1. SiSn (Cm, No. 8), at a pressure of 1.5 GPa: r²SCAN (remark: without LO-TO splitting) highest zone-center phonon frequency 470 cm-1
2. PdPtRh2 (I-4m2, No. 119): r²SCAN phonon-limited resistivity at 300 K 10.5 μΩ cm
3. sphalerite-type CdSe, +3% uniaxial strain parallel to [110]: optB86b-vdW lowest optical phonon at the zone centre (negative if imaginary) 158.0 cm⁻¹
4. PtTiZn (P-3m1, No. 164): HSE06 density of states within about 0.2 eV of the Fermi level 0.293 states/eV per atom
5. Mo3Ta2W (Amm2, No. 38): HSE06 (remark: doubtful: it includes the strain energy of another functional's geometry) formation energy -0.09 eV/atom
6. B4VZr2 (Immm, No. 71), biaxial ε_∥ = +1.2%, (001) plane: PBEsol lowest optical phonon at the zone centre (negative if imaginary) 178.0 cm⁻¹
7. BeNaP (P-6m2, No. 187): LDA bulk modulus 57 GPa
8. NbNi8V3 (Immm, No. 71), biaxial ε_∥ = +0.5%, (001) plane: CHGNet 0.3.0 (machine-learned potential) lowest optical phonon at the zone centre (negative if imaginary) -95.86 cm⁻¹
9. Ba2O6PdTi (Fm-3m, No. 225), at the lattice parameters of Ba2ZrPdO6: r²SCAN mean distance to the nearest neighbour 2.199 Å, mean distance from the Ti site to its 6 nearest neighbours 2.017 Å
10. OSZn2 (Pmc2_1, No. 26): HSE06 calculated band gap 2.25 eV; vs experiment: ZnO0.5S0.5 (alloy): band gap = 2.6 eV (films by pulsed laser deposition and ALD)
11. SnGe (Pmna), +1% uniaxial strain along [010]: r²SCAN calculated band gap 0.00 eV
12. In2N4SnZn (Pm, No. 6): LDA (remark: doubtful: it includes the strain energy of another functional's geometry) formation energy -0.30 eV/atom